At the r2SCAN+rVV10 level, trigonal CsB2C4N [P3, trigonal] shows a ρ of 3.05 g/cm^3, an energy of cohesion of 6.56 eV/atom and a DOS at E_F of 0.005 per eV per atom.
According to r2SCAN meta-GGA, Sr3P2O [P4/mbm] has a ρ of 4.15 g/cm^3, a formation energy with respect to competing phases of 30 meV/atom and an energy of cohesion of 4.30 eV/atom.